DFT results

Within r2SCAN, the (11-20) surface of Ti4SnC2P in P-6m2 (4.7 Å film) is found to have a density of states within about 0.2 eV of the Fermi energy of 0.597 states/eV per atom. Within PBEsol, MgYPd5As2 in #123 is found to have a second-order elastic constant C33 of 178.9 GPa, a second-order elastic constant C44 of 28.86 GPa, a highest zone-center phonon frequency of the computed cell of 280.9 1/cm, an isotropic Poisson ratio (VRH) of 0.390, a vL (polycrystal) of 4.464 km/s and a shear sound speed (polycrystalline) of 1.895 km/s. ThNiPb in #216 was studied in SevenNet-l3i5 (machine-learned potential), where its V/N equals 24.4 Å³/atom. Within r2SCAN, TiCrP in P-62m is found to have a compression modulus of 216 GPa.